First-principles data

crystal & system & theory & remark & segregation energy with respect to the interstitial solute in bulk Ta (negative if bound) [eV] \\
\hline
grain-boundary O in bcc Ta, S3 (112)[1$\bar{1}$0] symmetric tilt boundary & ground-state interstitial site, Γ = 1/0.80 atoms/nm² & r2SCAN meta-GGA & this method missed its lab check & -0.32 \\